Computed values

Q: What does r2SCAN+rVV10 give for a freestanding ZrO2 membrane with (-101) faces and 8 cation layers, derived from the monoclinic P21/c polymorph (3 HF(ads) per side per cell, cell area 35 Å²) (remark: not checked against measurements; sensitive to the arrangement of H; the k-mesh can miss a band edge)?
A: The two-surface average ionization energy (IE) is 8.02 eV, the χ (mean of both faces) is 3.69 eV and the computed band gap (counting any surface states) is 4.33 eV.

Task: estimate the r2SCAN+rVV10 result for a free-standing (101) film of 5 cation layers cut from tetragonal (P42/nmc) Hf0.5Zr0.5O2 (indexed on a 3.6 × 3.6 × 5.2 Å cell, Hf and Zr in alternate planes, with 1 NH3 taken up on each face per 45 Å² cell) (remark: not checked against measurements; it may have no barrier to the lower form; sensitive to the arrangement of H; only metastable; the k-mesh can miss a band edge).
Answer: ionization energy of the surface with the higher vacuum level 5.80 eV, ionisation energy on the lower-vacuum-level side 5.60 eV, electron affinity (EA) at the higher-vacuum-level face 1.40 eV, E_EA on the low-vacuum-level side of the slab 1.20 eV and computed band gap (counting any surface states) 4.40 eV

Task: estimate the one-shot HSE06 on r2SCAN+rVV10 orbitals and geometries result for a freestanding HfO2 membrane with (-111) faces and 8 cation layers, derived from the monoclinic P21/c polymorph (in-plane lattice constants optimized, areas taken before relaxation, unpassivated) (remark: not checked against measurements; the k-mesh can miss a band edge).
Answer: two-surface average ionization energy (IE) 7.63 eV, χ (mean of both faces) 2.29 eV and computed band gap (counting any surface states) 5.34 eV